| compound | case | functional | pre-recoil Si–Ge bond distance between the kicked species and the surface [Å] | mean Si-F bond length within the group (before the kick) [Å] | summed Bader atomic charges of the moiety before the momentum kick [e] |
|---|---|---|---|---|---|
| Si0.5Ge0.5(100)-(2×1), with one H on each dimer atom, then modified (H replaced by F: 4.9 per nm²) | recoil ejection of SiF3 from the surface, outward momentum normal to the surface imparted to the entire SiF3 moiety, attached via 1 Si–Ge bond with its Si lying 0.89 Å beneath the topmost atom, 1.22 nm² simulation cell, 0 K | r2SCAN | 2.35 | 1.58 | -0.02 |